DFT results

Q: What does r²SCAN-D4//ωB97X-D3(BJ) give for the appearance of O⁺ from gaseous RuOCl under electron impact (co-products: RuCl + 2 e⁻) (remark: not checked against measurements; a ground state's spin is unsure)?
A: The thermodynamic threshold (T = 0 K) is 18.89 eV.

Q: What does r²SCAN on r²SCAN+rVV10 geometries give for an O atom (bonded to Mo, and to Ga of the surface; one of 2 alike) of intact adsorbed MoO2Cl2 on bare GaAs(110) (coverage 0.74 per nm²) (remark: less sure, as electrons probably drifted into a level that the hole pulls down)?
A: The Bader charge on core-ionised O, counting the hole's positive charge is -0.66 e and the Bader electrons gained by the adsorbate upon core-hole creation (overestimates the charge transfer) is 0.54.